r2SCAN+rVV10 gives the reaction Ru(tmm)(CO)3 → Ru(tmm)(CO)2* + CO* (Ru(tmm)(CO)3 = tricarbonyl(trimethylenemethane)ruthenium) at a full inhibitor layer of 2,2,6,6-tetramethyl-3,5-heptanedione (enol) (bound by Hthd → C11H19O2* + ½ H2; 1.3 per nm²) on bare Cu(111) (1.48 nm² cell) (remark: the inhibitors move aside, over an unknown barrier) a qB(reacting Cu, TS) from Bader charge analysis of 0.14 e, a qB(reacting Ru, TS) from Bader charge analysis of 0.61 e and a qB(reacting C, TS) from Bader charge analysis of 0.76 e.
r2SCAN+rVV10 predicts that the reaction MoOCl4 → MoOCl3* + Cl* on Cu2O(100) with 5.6 bridging OH per 100 Å² (model for the native oxide on copper) (cell footprint 1.43 nm²) has a qB(reacting Cu, TS) from Bader charge analysis of 0.66 e, a qB(reacting O, TS) from Bader charge analysis of -1.21 e, a qB(reacting Mo, TS) from Bader charge analysis of 2.23 e and a qB(reacting Cl, TS) from Bader charge analysis of -0.72 e.